{"compound": "Fe", "space_group": "Im-3m", "system": "interstitial H at the 1/2⟨111⟩ screw dislocation, Burgers vector 1/2⟨111⟩, line along ⟨111⟩, one defect per 7.4 Å of line", "method": "RPBE", "nearest-neighbor distance of H in the bulk [angstrom]": 1.67, "q_Löwdin(H), bulk [e]": -0.26}